DFT results

Co impurity at the hcp Ru (10-11)[1-210] symmetric tilt GB (occupying Ru lattice sites, 7.6 solutes per nm²) was studied in LDA + Landauer transport (remark: the same calculation in r2SCAN missed its lab check on pure metals' clean boundaries; the functionals differ widely on the added resistance; what a magnetic solute adds depends strongly on the functional; the functionals differ on the solute's moment; may not be converged; its magnetic state is unsure), where its spin-up RA product equals 0.616 fΩ m² and its spin-down specific resistance equals 0.616 fΩ m².
the reaction MoOBr* → MoO* + Br* on Si-terminated tetragonal MoSi2(112) was studied in optB88-vdW//rev-vdW-DF2 (remark: this method puts whole depositions too far uphill), where its surface reaction energy ΔE, each adsorbate in its own cell equals 0.22 eV.
An O atom (neighbours Ga at 1.85 Å (which has 4 O), Ga at 1.96 Å (4 O), Zn at 2.00 Å (4 O); 2.29 Å from the defect) at an O vacancy (charge +2; the missing O was bonded to 1 In, 1 Ga and 1 Zn; nearest metals In at 1.9 Å, Zn at 2.0 Å, Ga at 2.5 Å, Ga at 3.1 Å and Ga at 3.3 Å) in amorphous InGaZnO4 quenched at 270 K/ps (broadened by 1 eV, energy scale aligned to the experimental peak of ZnO) was studied in r2SCAN with a full core hole (remark: such values missed their lab check; a learned potential made the glass), where its oxygen K-edge XAS onset (0.25 Mb cross-section threshold) equals 532.37 eV, its O K-edge XAS centroid (528–548 eV) equals 538.59 eV, its oxygen K-edge absorption peak energy (1st of 5 peaks) equals 534.5 eV, its E_peak (O K-edge XAS, 2nd of 5 peaks) equals 536.8 eV, its photon energy at the 3rd of 5 O K-edge absorption maxima equals 541.9 eV and its oxygen K-edge absorption peak energy (4th of 5 peaks) equals 544.6 eV.
Within transition-state theory on rev-vdW-DF2//r2SCAN+rVV10, the reaction O-SiHMe2* + H2O → O-SiMe2(OH)* + H2 (co-reactant's ligand exchange; following O-H* + SiH2Me2 → O-SiHMe2* + H2; the grafted Si is bonded to one O of the surface) on non-crystalline SiO2 with 4.1 surface OH per nm² (1.45 nm² surface cell) (remark: r2SCAN+rVV10 missed its lab check on barriers; one patch of a glass that a learned potential made) is found to have a log10 of the rate constant in s⁻¹ from the adsorbed state at 300 °C of 0.3 and a log10 of the rate constant in s⁻¹ from the adsorbed state at 400 °C of 1.8.